Computed values

VCr3Ga2C2 (vanadium chromium gallium carbide) (P3m1), (10-10) face, spin-paired calculation; r2SCAN meta-GGA; surface energy 1.91 J/m²
SrNbO3 (Pnma), interstitial F; r2SCAN meta-GGA; binding energy of one added F atom 3.21 eV; volume that one added F atom takes up 2.7 Å³; change of the cell's net moment with one F atom added 0.00 μB
Co47Ga16Bi intermetallic (Fmm2); r2SCAN meta-GGA; shear modulus 82 GPa; Young's modulus 213 GPa
olivine-type Mg2SnS4; PBE0; band gap by PBE0 3.94 eV [experiment: band gap 2.05 eV (orthorhombic, approximate)]
Tl3NbSe4 (thallium niobium selenide) (I-43m); r2SCAN meta-GGA; density-of-states mass of the electrons 5.44 mₑ; density-of-states mass of the holes 3.07 mₑ; electrons' least distance to the next band, among the states near their edge 0.09 eV; electron mass in the lightest direction 1.75 mₑ; electron mass in the heaviest direction 1.75 mₑ; distance from the electrons' edge to the other spin's 0.00 eV
Zr3Tc2Ag intermetallic (P4/mmm); r2SCAN meta-GGA; volume 18.6 Å³ per atom
ZrGa2Al2C4 (zirconium gallium aluminum carbide) (P-3m1); r2SCAN meta-GGA; net magnetic moment 0.00 μB per atom
Co2MnGe (cobalt manganese germanide) (P4/mmm), (111) face, slab: large; r2SCAN meta-GGA; adsorption energy of O by r2SCAN -0.291 eV